## rock-salt indium nitride (Fm-3m)
rSCAN results
calculated band gap: 0.44 eV
measured: InN (phase not stated): band gap 0.7 eV (approximate, revised value)

## MgY<sub>2</sub>NiAu (Cmmm)
LAK results
density of states within about 0.2 eV of the Fermi level: 0.675 states/eV per atom

## CoCd<sub>2</sub>Ga<sub>2</sub> (I4<sub>1</sub>/amd)
PBE results
magnetic moment: 0.00 μB/atom

## ScInN2 (Fd-3m)
PBEsol results
longitudinal speed of sound in a polycrystal: 7.219 km/s
transverse speed of sound in a polycrystal: 4.088 km/s
elastic Debye temperature: 593.5 K

## TaNb<sub>3</sub>N<sub>4</sub> (Pmm2)
PBE results
lowest optical phonon at the zone centre (negative if imaginary): 123.1 cm⁻¹

## HfTiO<sub>4</sub> (hafnium titanate) (P-4m2)
HSEsol results
calculated band gap: 3.84 eV
measured: HfTiO4 (orthorhombic, Pbcn): optical gap 3.42 eV (film, annealed, indirect allowed transition, XPS Hf:Ti 0.38:0.62, optical absorption)

## CoCu (R-3m)
MACE-MPA-0 (machine-learned potential) results
bulk modulus: 175 GPa

## In2GaAlO6 (R3)
PBE+D3 results
volume: 11.0 Å³/atom

## MgFeO<sub>3</sub> (R-3), under uniaxial strain of -2% in the [0001] direction
PET-OMat-S (machine-learned potential) results
energy relative to the unstrained cell: 2.236 meV/atom
uniaxial stress, positive in tension: -3.422 GPa

## InGaNAs (P3m1)
PET-OMAD-S+D3(BJ) (machine-learned potential) results
volume: 18.4 Å³/atom

## murashkoite (iron monophosphide), +3.38% shear deformation between [010] and [001]
PW91 results
magnetic moment: 0.00 μB/atom

## Ta<sub>2</sub>W<sub>2</sub>Mo (Fmm2), under uniaxial strain of -0.8% in the [001] direction
PBEsol results
lattice constant a: 3.184 Å
lattice constant b: 4.575 Å
lattice constant c: 22.35 Å
density: 16.84 g/cm³
mean distance to the nearest neighbour: 2.711 Å
shortest distance from Ta to its first shell of neighbours: 2.739 Å

## LaB<sub>2</sub> (P6/mmm), -1.5% equibiaxial strain in (11-20)
PBEsol results
strain normal to the (11-20) plane: 0.926 %

## HfTa<sub>2</sub>Nb<sub>2</sub>N<sub>5</sub> (I4mm), +0.75% equibiaxial strain in (001)
PBE results
mean in-plane stress, positive in tension: 5.341 GPa

## TiSi3O8 (C2)
PBE0 results
calculated smallest direct gap: 6.994 eV

## RbLaTi<sub>2</sub>O<sub>6</sub> (P4/mmm)
SevenNet-l3i5 (machine-learned potential) results
lowest optical phonon at the zone centre (negative if imaginary): -148.5 cm⁻¹